Simulation summary

Formula & System & Theory & Remark & Surface excess stress per side of the slab, parallel to the 5.01 Å cell axis (negative if compressive) [N/m] & Excess in-plane normal force per unit width per face perpendicular to the 5.01 Å cell edge (positive in tension) [N/m] & Magnitude of the excess shear stress per face along the 5.01 Å cell edge [N/m] \\
\hline
vacuum-separated HfO$_{2}$ (001) slab containing 6 cation planes and constructed from the non-centrosymmetric orthorhombic structure (space group Pca2_1) & 1 by 2 cell, polar axis c, positive face takes up 3 OH⁻ and negative face an equal number of H⁺ per 52 Å² cell & r²SCAN+rVV10 & not checked against measurements; includes the effect of the field from its faces' net charge & 1.53 & 0.89 & 1.59 \\